formula  case  functional  remark  result
amorphous SiOCN with 11% H (modelled as Si40O40N18C10H14)  reaction Si-N + HF → Si-F + H-N of one molecule with one Si-N bond, at one 1.72 Å bond picked as typical, with the attacked Si bonded to 2 O and 2 N, and the leaving N to 3 Si at angles of 118° and 118° to the bond  r2SCAN+rVV10  this method missed its lab check on reaction energies; the glass is a bond-switching model; the attacked bond doesn't fully break  reaction free energy (25 °C, 1 bar of each gas) 1.24 eV; reaction free energy (400 °C, 1 bar of each gas) 1.84 eV; reaction free energy (900 °C, 1 bar of each gas) 2.62 eV
a-Al2O3  reaction Al-O + H2S → Al-SH + H-O of one molecule with one Al-O bond, one bond chosen for a low-lying TS, d(Al–O) = 1.77 Å, ∠Al–O–Al = 91° and 138° from this bond, 4 O on the attacked Al, 3 Al on the leaving O  r2SCAN+rVV10  this method missed its lab check on reaction energies; a learned potential made the glass; other bonds change too; the search is unsure in glasses with a metal; the attacked bond doesn't fully break  reaction free energy (25 °C, 1 bar of each gas) 1.09 eV; reaction free energy (400 °C, 1 bar of each gas) 1.76 eV; reaction free energy (900 °C, 1 bar of each gas) 2.62 eV
non-crystalline sp² BN  reaction B-N + NH3 → B-NH2 + H-N of one molecule with one B-N bond, scission of a representative 1.47 Å bond, with 3 N around the attacked boron and 3 B around the leaving nitrogen, whose other bonds lie 110° and 122° from it  r2SCAN+rVV10  this method missed its lab check on reaction energies; the glass is a bond-switching model; other bonds change too; the attacked bond doesn't fully break  reaction free energy (25 °C, 1 bar of each gas) 1.15 eV; reaction free energy (400 °C, 1 bar of each gas) 1.84 eV; reaction free energy (900 °C, 1 bar of each gas) 2.72 eV
OSG (SiCOH) with a Si-CH2-Si to Si-O-Si ratio of 1:3 (Si32C16O48H32 cell)  reaction Si-O + HBr → Si-Br + H-O of one molecule with one Si-O bond, one site picked for a low-lying TS, d(Si–O) = 1.64 Å, ∠Si–O–Si = 135°, attacked Si bound to 3 O + 1 C, leaving O to 2 Si  r2SCAN+rVV10  this method missed its lab check on reaction energies; the glass is a bond-switching model  reaction free energy (25 °C, 1 bar of each gas) 0.92 eV; reaction free energy (400 °C, 1 bar of each gas) 1.46 eV; reaction free energy (900 °C, 1 bar of each gas) 2.14 eV
organosilicate glass (SiCOH) with CH3/Si = 1/3 (Si30C10O55H30 model)  reaction Si-CH3 + NH3 → Si-NH2 + CH4 of one molecule with one Si-CH3 bond, a single typical 1.83 Å bond between the attacked Si (bound to 3 O, 1 C) and the leaving C (bound to 3 H, 1 Si, angles to the bond 108°, 112°, 113°)  r2SCAN+rVV10  this method missed its lab check on reaction energies; the glass is a bond-switching model  reaction free energy ΔG (T = 25 °C, p = 1 bar for each gas, byproduct desorbed into the gas) -0.65 eV; reaction free energy ΔG (T = 400 °C, p = 1 bar for each gas, byproduct desorbed into the gas) -0.63 eV; reaction free energy ΔG (T = 900 °C, p = 1 bar for each gas, byproduct desorbed into the gas) -0.59 eV
SiO2 glass with six Si atoms per OH group (represented by Si36O75H6)  reaction Si-O + H2O → Si-OH + H-O of one molecule with one Si-O bond, local geometry of one site selected for a low transition state: Si–O 1.64 Å, Si–O–Si 120°, 4 O nearest neighbours at the attacked Si, 2 Si at the leaving O  r2SCAN+rVV10  this method missed its lab check on reaction energies; the glass is a bond-switching model  reaction free energy (25 °C, 1 bar of each gas) 0.05 eV; reaction free energy (400 °C, 1 bar of each gas) 0.66 eV; reaction free energy (900 °C, 1 bar of each gas) 1.44 eV
a-Si3N4  reaction Si-N + H2 → Si-H + H-N of one molecule with one Si-N bond, one bond chosen for a low-lying TS, d(Si–N) = 1.79 Å, ∠Si–N–Si = 108° and 123° from this bond, 4 N on the attacked Si, 3 Si on the leaving N  r2SCAN+rVV10  this method missed its lab check on reaction energies; a learned potential made the glass  reaction free energy (25 °C, 1 bar of each gas) 0.59 eV; reaction free energy (400 °C, 1 bar of each gas) 1.10 eV; reaction free energy (900 °C, 1 bar of each gas) 1.78 eV
a-Al2SiO5  reaction Si-O + NH3 → Si-NH2 + H-O of one molecule with one Si-O bond, at one 1.57 Å bond of the attacked SiO4 unit, selected for low transition-state energy, the leaving O bridging 1 Si and 1 Al at an angle of 147°  r2SCAN+rVV10  this method missed its lab check on reaction energies; a learned potential made the glass; other bonds change too; the search is unsure in glasses with a metal; the attacked bond doesn't fully break  reaction free energy (25 °C, 1 bar of each gas) 0.65 eV; reaction free energy (400 °C, 1 bar of each gas) 1.30 eV; reaction free energy (900 °C, 1 bar of each gas) 2.13 eV
organosilicate glass (SiCOH) with one methyl group to each Si (modelled as Si22C22O33H66)  reaction Si-O + HF → Si-F + H-O of one molecule with one Si-O bond, at one 1.63 Å bond picked as typical, with the attacked Si bonded to 3 O and 1 C, and the leaving O to 2 Si at an angle of 133° to the bond  r2SCAN+rVV10  this method missed its lab check on reaction energies; the glass is a bond-switching model  reaction free energy (25 °C, 1 bar of each gas) 0.10 eV; reaction free energy (400 °C, 1 bar of each gas) 0.64 eV; reaction free energy (900 °C, 1 bar of each gas) 1.33 eV
OSG (SiCOH) with two methyl groups per three Si atoms (modeled as Si27C18O45H54)  reaction Si-O + HF → Si-F + H-O of one molecule with one Si-O bond, at a typical Si–O–Si linkage of 148°, breaking bond 1.63 Å, target Si bonded to 3 O and 1 C, leaving O to 2 Si  r2SCAN+rVV10  this method missed its lab check on reaction energies; the glass is a bond-switching model  reaction free energy (25 °C, 1 bar of each gas) 0.10 eV; reaction free energy (400 °C, 1 bar of each gas) 0.65 eV; reaction free energy (900 °C, 1 bar of each gas) 1.36 eV
B- and P-doped silica glass with B:P:Si = 3:2:14 (simulated as Si28B6P4O75)  reaction P=O + H2O → P(OH)-OH of one molecule with one P=O bond, at one 1.45 Å bond picked as typical, with the attacked P bonded to O at 1.45, O at 1.57, O at 1.57 and O at 1.58 Å, and the double bond's O to P at 1.45 Å, the 2nd of 2 such  r2SCAN+rVV10  this method missed its lab check on reaction energies; the glass is a bond-switching model  reaction free energy (25 °C, 1 bar of each gas) 0.56 eV; reaction free energy (400 °C, 1 bar of each gas) 1.19 eV; reaction free energy (900 °C, 1 bar of each gas) 1.97 eV
hydrogenated amorphous silicon carbonitride (SiCN:H) with 39% H (modelled as Si36N22C28H54)  reaction Si-H + NH3 → Si-NH2 + H2 of one molecule with one Si-H bond, at one 1.49 Å bond picked as typical, with the attacked Si bonded to 2 H and 2 C, and the leaving H to 1 Si  r2SCAN+rVV10  this method missed its lab check on reaction energies; the glass is a bond-switching model; includes a lasting rearrangement of the glass  reaction free energy ΔG (T = 25 °C, p = 1 bar for each gas, byproduct desorbed into the gas) -0.44 eV; reaction free energy ΔG (T = 400 °C, p = 1 bar for each gas, byproduct desorbed into the gas) -0.34 eV; reaction free energy ΔG (T = 900 °C, p = 1 bar for each gas, byproduct desorbed into the gas) -0.26 eV